[DFT-LDA] CoNiAl6 in P-6m2, No. 187, Zn-on-Al substitution (next to 3 Ni), 16.7% Zn substitution: mean density of states in a window of roughly ±0.4 eV centred on EF = 0.214 states/eV per atom
[DFT (PBEsol)] carborundum in Cm, No. 8: E_f = 0.47 eV per atom [observed: SiC (3C, F-43m): formation enthalpy = -62.7 kJ/mol (298 K)]